Computed values

## Sr2ZrSnO6 (I4/m)
RPBE results
remark: doubtful: it includes the strain energy of another functional's geometry
energy relative to the Amm2 structure: -39.68 meV/atom

## cubic PbZrO3
revPBE results
remark: doubtful: it includes the strain energy of another functional's geometry
energy relative to the Amm2 structure: 43.66 meV/atom

## Sr2ZrTiO6 (I4/m)
LDA+U results
remark: doubtful: it includes the strain energy of another functional's geometry
energy relative to the Amm2 structure: -55.50 meV/atom

## BaCaZr2O6 (P4/mmm)
PBE+rVV10L results
remark: doubtful: it includes the strain energy of another functional's geometry
energy relative to the Amm2 structure: 16.68 meV/atom